Simulation summary

r2SCAN0 run on Cd2Hg3Te5 (I-4m2) finished: computed band gap = 1.07 eV
DD-PBE0 run on trigonal Ti3SO5 (P31m) finished: computed band gap = 3.57 eV
PBEsol run on tetragonal Zn2SiO4 (I-42m), under uniaxial strain of -0.5% in the [001] direction finished: computed band gap = 2.65 eV [experiment: unstrained Zn2SiO4 (willemite, R-3): band gap 5.4 eV]
RS-DDH run on MgBe2Te3 (Cc) finished: computed band gap = 2.94 eV
PBEsol+D4 run on rhombohedral ordered Cs0.5Li0.5H (R3m) finished: computed band gap = 2.05 eV
revPBE0 run on monoclinic Y2MgF8 (C2/m) finished: computed band gap = 10.51 eV
LDA (VWN) run on rhombohedral Au3Mg3Ge (R-3m) finished: computed band gap = 0.00 eV
rVV10 run on monoclinic ordered TiS0.5Se1.5 (Pm), under uniaxial strain of -3% in the [100] direction finished: computed band gap = 0.00 eV
PBEsol run on TaNi2In (Fm-3m) finished: computed band gap = 0.00 eV
HSE06 run on tetragonal RbNa2PS4 (I-42m) finished: computed band gap = 3.83 eV
B1WC run on rhombohedral SnMn2ZnO6 (R3) finished: computed band gap = 1.62 eV
AM05 run on SrAuAs (P-6m2) finished: computed band gap = 0.00 eV